Computed values

formula	symmetry	system	functional	remark	result
initially bare Si(100), with buckled dimers (p(2×2)), after adsorbing 5.1 Br per nm²	-	1.18 nm² cell	r2SCAN+rVV10	-	number of severed backbonds in the slab cell 0.0
amorphous InGaZnO4 with a low mass density of 5.24 g cm⁻³	-	O atom (bonded to 2 Ga and 1 Zn; 2.59 Å from the defect) at an O vacancy holding one H (charge -1; as H on metal; the missing O was bonded to 2 Ga and 1 Zn; nearest metals Ga at 1.7 Å, Ga at 1.8 Å, Zn at 3.1 Å, Zn at 3.3 Å and In at 3.4 Å)	LAK on r2SCAN geometries	such values missed their lab check; a learned potential made the glass; metals trap two of the electrons, and in HSE06 such forms are almost never as stable as charge +1	¹⁷O quadrupole coupling constant (C_Q) 4.67 MHz
gaseous SiMeF2	-	name: difluoro(methyl)silicon	ωB97X-D3(BJ)	-	zero-point energy correction 1.151 eV; lowest harmonic frequency 132 cm⁻¹; maximum harmonic vibrational wavenumber 3169 cm⁻¹
gaseous Cr(PF3)2⁺	-	sextet, cation of: bis(trifluorophosphine)chromium	ωB97X-D3(BJ)	-	Cr–P distance (center to ligand) 2.520 Å; angle P-Cr-P 178 degrees
trifluoroacetylacetone (enol) adsorbed on hydroxylated monoclinic HfO2(-111), with 2.3 terminal OH and 2.3 bridging OH per nm²	-	coverage 0.76 per nm², intact	r2SCAN+rVV10	at best metastable, as a reacted form is lower in r2SCAN+rVV10	surface deformation energy 1.37 eV; deformation energy of the adsorbate 1.74 eV; E_int between the deformed adsorbate and surface -4.57 eV; nonlocal dispersion contribution to the adsorption energy -0.55 eV
aqueous cleavage of the Si-O bond of Si(OPO(OH)2)(OSiH3)2-OSiH3 (a cluster model of SiO2) by HF	-	3 further explicit waters, etchant at 1 mol/L, associative path	PBE0-D3(BJ)/SMD//B3LYP-D4	this method missed its lab check	maximum Gibbs energy rise from the reactants or any minimum to a later transition state at 25 °C 42.6 kJ mol⁻¹; log10 of the Eyring rate constant per bond (s⁻¹) at 25 °C and 1 M etchant 5.3
Ru(C6H6)(chd) adsorbed on Ru(0001) precovered with 7.5 NH per nm²	-	1.59 nm² cell, chd: 1,3-cyclohexadiene	rev-vdW-DF2	this method missed its lab check on clean surfaces	adsorption energy (negative values indicate binding) -0.84 eV
amorphous mixed oxide of indium, gallium and zinc in the atomic proportions 5:1:6	-	In atom (neighbours O at 2.13, 2.15, 2.16, 2.23, 2.30 and 2.35 Å; nearest metal Zn at 3.01 Å; 4.98 Å from the defect) at an O vacancy (charge +1; the missing O was bonded to 2 In and 2 Zn; nearest metals In at 1.7 Å, In at 2.1 Å, Zn at 2.4 Å, Zn at 2.7 Å and Zn at 2.9 Å)	LAK on r2SCAN geometries	a learned potential made the glass; it may ionize in a larger cell; this form is never the stable one in HSE06	l = 0 component of the spin population in the atom's PAW augmentation sphere 0.002 electrons; p contribution to the atom's net spin in its projector augmented-wave (PAW) sphere 0.001 electrons; atomic d spin population ρd within the PAW radius 0.001 electrons
stepped Mo(110) surface with a single Ag adatom at a close-packed step	-	-	r2SCAN+rVV10	this method missed its lab check on barriers; the slab's magnetism may be an artefact	upper-terrace diffusion barrier (hopping) 0.175 eV; edge-diffusion activation barrier at the lower step edge (hop mechanism) 0.219 eV; energy barrier for an adatom at the upper step edge to hop down to the lower terrace 0.451 eV; ES barrier for descent by hopping, E_saddle(step) − E_saddle(terrace) 0.361 eV
Be + Hg system (two neutral atoms in free space)	-	lowest electronic state found, the interaction energy over the bare nuclei's repulsion	scalar-relativistic r2SCAN	not checked against measurements	screening function of the repulsive pair potential at 1.6 Å 0.00151; screening function of the repulsive pair potential at 1.8 Å 0.000720; screening function of the repulsive pair potential at 2 Å 0.000288; screening function of the repulsive pair potential at 2.2 Å 6.41e-05; screening function of the repulsive pair potential at 2.4 Å -4.28e-05; screening function of the repulsive pair potential at 2.6 Å -8.61e-05
Zn_2 on clean α-Al2O3(0001)	-	lowest heaped or upright form	r2SCAN+rVV10	may include a change of the surface itself	minimum intra-cluster Zn-Zn bond length 2.44 Å; min. distance to a surface oxygen atom 2.13 Å; sum of the Bader charges of the cluster atoms 0.74 e; Σm_Hirshfeld over the cluster atoms (spin only) 0.9 Bohr magnetons; E_adh (vs. isolated cluster at its as-adsorbed geometry, positive if bound) -0.22 eV
β-Si3N4(0001) with 6.0 OH and 6.0 NH per nm², carrying the product of O-H* + MoO2(acac)2 → O-MoO2(acac)* + Hacac	-	reaction MoO2(acac)* + H2 → MoHO2* + Hacac, 1.50 nm² cell, gas at 10 Pa	transition-state theory on HSE06-D3(BJ)//r2SCAN+rVV10	not checked against measurements; the slab has a lower form	log10 of the net rate per site in s⁻¹ at 150 °C, for this reaction in the absence of competing ones -12.1; log10 of the net rate per site in s⁻¹ at 250 °C, for this reaction in the absence of competing ones -9.2; log10 of the net rate per site in s⁻¹ at 350 °C, for this reaction in the absence of competing ones -7.3; log10 of the net rate per site in s⁻¹ at 450 °C, for this reaction in the absence of competing ones -6.0
amorphous SiO2 with surface trimethylsilyloxy (2.1 nm⁻²) and OH (2.1 nm⁻²) species	-	band of the symmetric C-H stretch of CH3 bonded to Si (9 modes per cell), 1.5 nm² cell	r2SCAN+rVV10	one small patch, and a learned potential made the glass	average length of the stretching bonds 1.094 Å; interatomic force constant along the bond axis, from the Cartesian Hessian 30.0 eV/Å²
the reaction Ir(CH2CHCH2)(CO)3* + O* → Ir(CH2CHCH2)(CO)2* + CO2* on Ir(211)	-	-	r2SCAN+rVV10//rev-vdW-DF2	the same calculation in rev-vdW-DF2 missed its lab check; a lower path, on which other bonds change too, may exist; the barrier may be far too high, as the path may not begin at the reactant's lowest pose; only an estimate, as no saddle converged	E_act vs. separately adsorbed reactants 1.91 eV
acidic hydrolysis of the SiC or SiCO cluster model Si(OH)2F-CH2SiH3 at its Si–C bond by H3O⁺ in the aqueous phase	-	3 further explicit waters, etchant at 1 mol/L, direct path with no adduct	ωB97M-V/SMD//B3LYP-D4	this method missed its lab check; probably too high, as the hydronium must stay beside the bond	electronic energy of the pre-reaction complex with respect to the separated reactants -39.1 kJ mol⁻¹; electronic energy of the first transition state relative to the separated reactants (H transfer) 110.9 kJ/mol; electronic energy of the intermediate relative to the separated reactants (with the bond whole) 93.7 kJ/mol; ΔE_elec of the product complex vs. separated reactants -98.6 kJ mol⁻¹
amorphous mixed oxide of indium, gallium and zinc in the atomic proportions 3:1:1	-	In atom (bonded to 5 O; 3.78 Å from the defect) at an O vacancy holding two H (charge 0; as two H on metals; the missing O was bonded to 2 In and 2 Zn; nearest metals Zn at 1.9 Å, In at 2.2 Å, Zn at 2.5 Å, In at 2.5 Å and Zn at 3.0 Å)	r2SCAN	not checked against measurements; a learned potential made the glass; with the core hole its sign may differ	initial-state In 1s binding energy relative to the average for indium in the defect-free film 0.13 eV; In 1s binding energy shift without final-state effects, relative to the same atom in the absence of the defect 0.06 eV
beta-Ga2O3	C2/m	Zn on Ga's site, charge +1, spin 1, on the Ga site with 4 O at a mean 1.84 Å, about Cs symmetry, nucleus: Ga with 4 O at 1.82 to 1.87 Å, 3.23 Å from the atom with the most spin	HSE06	-	CQ(⁶⁹Ga) -23.1 MHz; EFG asymmetry (Vxx − Vyy)/Vzz 0.33; spin density integrated over the atom's Voronoi cell -0.005 electrons; local s-channel spin population (PAW-sphere projection) -0.003 electrons; l = 1 component of the spin population in the atom's PAW sphere -0.005 electrons; Nd↑ − Nd↓ in the atom's PAW sphere 0.003 electrons
AlN(10-10) with one NH2 on each surface Al atom and one H on each surface N atom	-	adsorbed product of the step N-H* + AlBr3 → N-AlBr2* + HBr, coverage 1.08 per nm²	r2SCAN on r2SCAN+rVV10 geometries	the product may have lower forms	adsorption-induced vacuum level shift ΔE_vac (relative to the surface without adsorbate) 1.21 eV
the reaction SiH4* → SiH3* + H* on Ni/Si-terminated NiSi(111) precovered with 1.3 (Cp) per nm²	-	1.54 nm² cell	RPBE//rev-vdW-DF2	the barrier may be too low, as DFT didn't follow the whole path	reverse activation barrier from the separately adsorbed products 1.54 eV; transition-state energy referenced to the vapour-phase reactant 0.35 eV
amorphous mixed oxide of indium, gallium and zinc in the atomic proportions 1:1:4	-	O atom (of a hydroxyl; neighbours Zn at 2.07 Å (which has 4 O), In at 2.22 Å (5 O); H at 0.998 Å; 1.0 Å from the defect) at interstitial H (charge +1; as a hydroxyl; nearest metals Zn at 2.5 Å, In at 2.6 Å, Ga at 2.7 Å, In at 2.8 Å and Zn at 2.9 Å), 1 eV broadening, energy scale calibrated to ZnO's measured peak	r2SCAN with a full core hole	not checked against measurements; a learned potential made the glass	O K-edge XANES peak height (absolute cross section, peak 1 of 4) 0.70 Mb; maximum cross-section σ_max of O K-edge absorption peak 2 of 4 0.71 Mb; O K-edge XANES intensity at the top of peak 3 of 4 (as a cross section) 1.42 Mb; maximum cross-section of the 4th of 4 peaks in the O K-edge absorption spectrum 0.43 Mb
SiOCH(CH2N(CH3)2)(CH3) adsorbed on Ni(111)	-	-	r2SCAN+rVV10//rev-vdW-DF2	the same calculation in rev-vdW-DF2 missed its lab check	formation energy referenced to gas-phase CH4, NH3, H2O, SiH4 and H2 2.27 eV
Si42C10O64 model of amorphous silicon oxycarbide containing 9 at.% carbon and no hydrogen	-	reaction Si-O + NH3 → Si-NH2 + H-O of one molecule with one Si-O bond, at one 1.61 Å bond picked as typical, with the attacked Si bonded to 4 O, and the leaving O to 2 Si at an angle of 129° to the bond	PBE0-D3(BJ) on r2SCAN+rVV10 geometries	the glass is a bond-switching model	calculated E_LUMO − E_HOMO at Γ for the starting cell without the molecule 6.84 eV; calculated Eg(Γ) of the cell in the reactant complex 6.41 eV
cubic scandium trialuminide	Pm-3m	unsupported (100) film with a thickness of 0.61 nm, made, 3 atomic layers, both faces Al-terminated, with 6 F atoms/nm² adsorbed in an ordered layer on the top face	r2SCAN	not checked against measurements	energy of adsorption per fluorine atom from 1/2 F2, negative when bound, neglecting zero-point vibrations -4.51 eV